First-principles data

| Compound | Case | Functional | Bader charge of Cu (ground state) [e] | Bader charge of Cu (with the core hole, counting its charge) [e] |
|---|---|---|---|---|
| clean Cu(111) surface | surface Cu atom (bonded to 9 Cu, and to Br of the adsorbate; level with the adsorbate-free surface's top heavy atom; one of 4 alike) beside intact adsorbed ZrBr4, 1.14 nm⁻² coverage | r²SCAN on r²SCAN+rVV10 geometries | 0.06 | 0.56 |